r2SCAN+rVV10 with HSE06 band edges predicts that a film of Co$_{2}$Si(001) (Pnma) on Te$_{2}$SO$_{7}$(110) (Pmn2$_{1}$) (remark: this method failed a lab check: a barrier's change between two metals on one substrate) has an electron Schottky barrier of 2.43 eV and a hole Schottky barrier of 2.40 eV. r2SCAN with HSE06 band edges predicts that WGe2 on InAlAs2(001) (remark: this method failed a lab check: a barrier's change between two contacts on one III–V crystal; this method failed a lab check: a barrier's change between two nitrides or other such compounds on Si or Ge) has an electron Schottky barrier of 0.56 eV and a hole Schottky barrier of 0.80 eV.